1. monoclinic NiTi₂Te₅ in P2₁/m: r²SCAN+rVV10 calculated band gap 0.00 eV